Calculated properties

Within PBE, rhombohedral Ni2Ti2N3F3 in R3 (biaxial ε_∥ = -1%, (0001) plane) (remark: doubtful: the gap is so narrow that the bands may be inverted) is found to have a m_e* of 1.82 m₀.

Within PBE+D3, elpasolite (K2NaAlF6) (biaxial ε_∥ = -0.75%, (111) plane) is found to have an E(ε) − E(0) of 0.436 meV atom⁻¹ and an average in-plane stress (tensile positive) of -0.686 GPa.

Within r2SCAN, tetragonal TaNiAl2 in I4/mmm is found to have an average DOS within approximately ±0.2 eV of the Fermi level of 0.606 states/eV per atom and a mean Fermi speed of 3.663 10⁵ m/s.

Within r2SCAN, trigonal Ag3Bi2AsSe6 in P-3m1 (remark: doubtful) is found to have an average DOS within approximately ±0.4 eV of the Fermi level of 0.061 states/eV per atom.

Within GW (G0W0 from PBE), delafossite YCuO2 in R-3m (uniaxially strained by +1% along [0001]) is found to have a calculated lowest direct bandgap of 3.755 eV.

monoclinic Ni4ZnO5 in C2/m was studied in r2SCAN, where its magnetic moment equals 0.00 μB/atom.

tetragonal Ga4Te in P-421c was studied in PBE (remark: doubtful: it includes the strain energy of another functional's geometry), where its heat of formation equals 0.07 eV atom⁻¹.

orthorhombic LaCoAl4 in Pmma (uniaxially strained by -1.6% along [001]) was studied in CHGNet 0.3.0 (machine-learned potential), where its E(ε) − E(0) equals 0.545 meV atom⁻¹ and its uniaxial stress (+ tensile, − compressive) equals -0.526 GPa.